compound & space group & system & method & remark & result \\
\hline
Mo2 Re1 S5 Se1 & - & two-dimensional crystal, both in-plane lattice constants changed by +0.8% & DFT (PBE) & doubtful & electron work function 4.0 eV \\
Sc$_5$In$_2$N$_7$ & Immm & under uniaxial strain of -0.8% in the [100] direction & DFT (PBEsol) & - & first-shell Sc bond distance (max.) 2.273 Å; average transverse strain 0.171 % \\
BaCaRu2O6 & I-42m & - & DFT (PBEsol) & - & net magnetization 0.3 μ_B/atom \\
PrPtSn & P-62m & - & DFT (PBE) & - & average volume per atom 23 Å3/atom \\
V$_6$GaSi & Pm-3 & +1.5% (001) biaxial strain & DFT (PBE) & - & density ρ 6.148 g/cm³; mean NN distance 2.402 Å; smallest first-neighbour distance of gallium 2.660 Å; first-shell Ga bond distance (max.) 2.700 Å; ε$_⊥$ (normal to the (001) plane) -1.574 % \\
Ge$_3$Sn$_3$Si$_2$ & Cm & - & PET-OMat-S (machine-learned potential) & - & average volume per atom 29 Å3/atom \\
Ti$_3$MoN$_2$ & Imm2 & - & DFT (PBE) & - & electronic DOS in a window of about ±0.2 eV centered on the Fermi energy 0.655 states/eV per atom \\
KAgH$_2$O$_2$ & Pm & - & DFT (PBE) & doubtful: it includes the strain energy of another functional's geometry & E$_{form}$ -0.9 eV atom⁻¹ \\
TaNbO$_2$S$_2$ & Cm & +2.4% (100) biaxial strain & PBE+D3(BJ) & - & a 11.21 Å; b 3.242 Å; c lattice constant 5.423 Å; density ρ 6.235 g/cm³; mean NN distance 2.206 Å; smallest first-neighbour distance of tantalum 2.047 Å \\
Co$_2$IrSi$_6$ & Immm & - & DFT (LDA) & - & electronic DOS in a window of about ±0.2 eV centered on the Fermi energy 0.330 states/eV per atom \\
NiPtCd$_2$Al$_8$ & P2/m & +0.75% (001) biaxial strain & DFT (PBEsol) & - & average volume per atom 18 Å3/atom \\
HfZrN2 & P4/mmm & on the lattice of HfZrC2 & DFT (PBE) & - & mean NN distance 2.338 Å; average distance from the N site to its 6 nearest neighbors 2.339 Å \\